DFT results

Calculations on AgCu₅ in R32 (at the lattice parameters of RhCu₅) with optB88-vdW yield a density of states within about 0.2 eV of the Fermi energy of 0.306 states/eV per atom.
Calculations on RuPt in P4/mmm (+1.8% shear deformation between [100] and [001]) with PBEsol yield a density of states within about 0.2 eV of the Fermi energy of 1.342 states/eV per atom, an avg. Fermi velocity v_F of 4.821 10⁵ m/s, an elastic strain energy of 3.327 meV per atom and a τ_shear of 4.104 GPa.